DFT results

Compound, Symmetry, System, Method, Remark, Result
HgZnSe2, "R3m, No. 160", -, PET-OMAD-S (machine-learned potential), -, lowest optical phonon at the zone centre (negative if imaginary) 31.54 cm⁻¹
Ti3CN2, "P-3m1, No. 164", +1% biaxial strain in the (0001) plane, PBE, -, lowest optical phonon at the zone centre (negative if imaginary) 160.3 cm⁻¹
Sn3PtS8, "R-3m, No. 166", -0.8% biaxial strain in the (0001) plane, vdW-DF, -, lowest optical phonon at the zone centre (negative if imaginary) 68.30 cm⁻¹
RbYTe2, "P63/mmc, No. 194", -, PBEsol, -, lowest optical phonon at the zone centre (negative if imaginary) 29.76 cm⁻¹
TlIn2P3, "P3m1, No. 156", +4.5% uniaxial strain along [1-100], SevenNet-l3i5 (machine-learned potential), -, lowest optical phonon at the zone centre (negative if imaginary) 45.13 cm⁻¹
SnGe3, "P63mc, No. 186", "+1% biaxial strain in the (0001) plane, other dimensions held", MACE-MPA-0 (machine-learned potential), -, lowest optical phonon at the zone centre (negative if imaginary) 41.79 cm⁻¹
HfNbRu2O8, "C2/m, No. 12", -, MACE-MPA-0 (machine-learned potential), -, lowest optical phonon at the zone centre (negative if imaginary) 38.08 cm⁻¹
germanium(II) selenide, -, "free-standing 2D crystal, +2% biaxial strain in its plane", PBE, -, lowest optical phonon at the zone centre (negative if imaginary) 73.63 cm⁻¹
elemental ruthenium, -, at 2 GPa, EAM (force field), -, lowest optical phonon at the zone centre (negative if imaginary) 154.8 cm⁻¹
wurtzite indium monoarsenide, -, -, PET-OMAD-S (machine-learned potential), -, lowest optical phonon at the zone centre (negative if imaginary) 40.01 cm⁻¹
ScInN2, "P3m1, No. 156", -1% biaxial strain in the (0001) plane, revPBE+D3(BJ)-ATM, -, lowest optical phonon at the zone centre (negative if imaginary) 112.6 cm⁻¹; mean electronic relative permittivity 6.728
cubic perovskite GeTiO3, -, -, WC, -, lowest optical phonon at the zone centre (negative if imaginary) -242.7 cm⁻¹
AgCuAl2, "P-6m2, No. 187", -1.5% biaxial strain in the (0001) plane, PET-MAD-S 1.6 (machine-learned potential), -, lowest optical phonon at the zone centre (negative if imaginary) 64.95 cm⁻¹
zinc monoxide, "P4/nmm, No. 129", -, LDA, -, lowest optical phonon at the zone centre (negative if imaginary) -238.8 cm⁻¹
GaBN2, P3m1, -, AM05, -, lowest optical phonon at the zone centre (negative if imaginary) 259.3 cm⁻¹
Ca3NAs, "Pm-3m, No. 221", -, r2SCAN, -, lowest optical phonon at the zone centre (negative if imaginary) 95.61 cm⁻¹
V2MoRu, "Fm-3m, No. 225", at 4.5 GPa, PBEsol, -, lowest optical phonon at the zone centre (negative if imaginary) 210.1 cm⁻¹
BeZnTe2, "P3m1, No. 156", -, MACE-MPA-0 (machine-learned potential), -, lowest optical phonon at the zone centre (negative if imaginary) 54.83 cm⁻¹
Ga3Al2BN6, "Cm, No. 8", -, SevenNet-0 (machine-learned potential), -, lowest optical phonon at the zone centre (negative if imaginary) -180.3 cm⁻¹
Zr3Ni3Sb4, "I-43d, No. 220", -, r2SCAN, -, lowest optical phonon at the zone centre (negative if imaginary) 93.72 cm⁻¹
In3Ga, "Cmmm, No. 65", at 2 GPa, PET-OMat-S (machine-learned potential), doubtful: it relaxed to a cell whose proportions differ from the given one's by over 8%, lowest optical phonon at the zone centre (negative if imaginary) 32.12 cm⁻¹
In2GaSb3, "I-4m2, No. 119", -, PET-OMat-S (machine-learned potential), -, lowest optical phonon at the zone centre (negative if imaginary) 36.05 cm⁻¹
Pb3ZrTi2O9, "Cmmm, No. 65", -, MACE-MPA-0 (machine-learned potential), -, lowest optical phonon at the zone centre (negative if imaginary) -187.3 cm⁻¹
tetradymite-type Sb2SeTe2, -, +0.75% biaxial strain in the (0001) plane, PBE+D3(BJ), -, lowest optical phonon at the zone centre (negative if imaginary) 49.31 cm⁻¹